AlScCl6, isolated sheet / SCAN (remark: doubtful) / mean electron mass 2.15 m_e
WS2 (No. 187), pressurized to 1.5 GPa / HSE06+D3 / mean electron mass 0.55 m_e
rocksalt ZnO (No. 225), -1.5% [111] uniaxial strain / PBEsol+D3(BJ) / mean electron mass 0.20 m_e; vs experiment: unstrained ZnO (P63mc): electron mass = 0.28 m_e (density-of-states)
SrSi4O9 (No. 188) / DFT (PBEsol) / mean electron mass 0.49 m_e
HgZn6S7 (R3m) / DFT (PBEsol) / mean electron mass 0.15 m_e
RbH2I (Pmmn) / DFT-LDA / mean electron mass 0.49 m_e
ordered Mg0.25Cd0.75Te (No. 121), (110) plane strained biaxially by -1.5% / r2SCAN meta-GGA / mean electron mass 0.13 m_e
Rh5Ta4P5 (No. 82), pressurized to 4 GPa / HSE06 hybrid DFT / mean electron mass 0.50 m_e
C16H6Cl2N4 (No. 14), pressurized to 4 GPa / r²SCAN+D3(BJ) / mean electron mass 1.63 m_e
ordered Mg0.5Zn0.5Se (No. 160), (10-10) in-plane biaxial strain of +2.4%, no out-of-plane cell relaxation / DFT (PBEsol) / mean electron mass 0.12 m_e
CH4N2Se (No. 113), (001) plane strained biaxially by +2% / HSE06+D3 / mean electron mass 1.87 m_e
ordered K2LiAl0.5Ga0.5P2 (No. 23), (001) in-plane biaxial strain of +1.5%, no out-of-plane cell relaxation / r2SCAN meta-GGA / mean electron mass 0.65 m_e
Bi2WO6 (C2/m), -1.5% uniaxial strain along [010] / r2SCAN meta-GGA (remark: doubtful) / mean electron mass 1.13 m_e
AgCN (No. 160) / DFT-LDA (remark: doubtful: it relaxed to a cell whose proportions differ from the given one's by over 8%) / mean electron mass 0.48 m_e
Sn2Ba3O7 (No. 65) / r2SCAN meta-GGA / mean electron mass 0.32 m_e
Bi2TeO6 (No. 64), pressurized to 9 GPa / DFT (PBEsol) / mean electron mass 0.47 m_e
SiC (P3m1), +2% uniaxial strain along [1-100], other dimensions held / PBEsol+D3(BJ) / mean electron mass 0.35 m_e; vs experiment: unstrained SiC (alpha, wurtzite, P63mc): electron mass = 0.6 m_e (300 K)
Sr3AlO4F (I4/mcm) / r2SCAN meta-GGA / mean electron mass 0.42 m_e
MgAgPS2O2 (No. 5) / SG4 / mean electron mass 0.36 m_e
CdBH5 (No. 15) / HSE06 hybrid DFT / mean electron mass 0.60 m_e
Na3VSe4 (Immm) / r2SCAN meta-GGA / mean electron mass 1.56 m_e
In3GaV4O16 (C2) / LDA+U (remark: doubtful) / mean electron mass 1.99 m_e
ordered In0.6Al0.4P0.2Sb0.8 (No. 5), (001) plane strained biaxially by +1.5% / DFT (PBEsol) / mean electron mass 0.03 m_e
B8P6SbAs (No. 38), -2.4% [001] uniaxial strain / r2SCAN meta-GGA / mean electron mass 0.29 m_e